When the initial uptake of bis(cyclopentadienyl)cobalt after the inhibitor (dimethylamino)trimethylsilane (100 Pa; a full layer wherever it stays) on clean Cu(111) vs. methylated amorphous SiO<sub>2</sub> as a proxy for SiOCH, with Si-CH<sub>3</sub> and OH densities of 2.8 and 1.4 nm⁻² (precursor pressure of 10 Pa) is calculated with transition-state theory on rev-vdW-DF2//r2SCAN+rVV10 (no better than guessing on published processes) (remark: this method missed its lab check on sticking probabilities; first steps on ideal surfaces, not a film's selectivity; one patch of a glass that a learned potential made; the slab may have a lower form; this approach missed its lab check on selectivity; uptake on Cu(111) may be too high), the log10 of the uptake selectivity for Cu(111) over SiOCH (ratio of rates) at 150 °C is 14.1, the log10 of the uptake selectivity for Cu(111) over SiOCH (ratio of rates) at 250 °C is 11.1 and the log10 of the uptake selectivity for Cu(111) over SiOCH (ratio of rates) at 350 °C is 9.1.